{"compound": "tetragonal Cu5Si2", "space_group": "P-42c", "method": "DFT-r2SCAN", "net magnetic moment μ [μB/atom]": 0.00}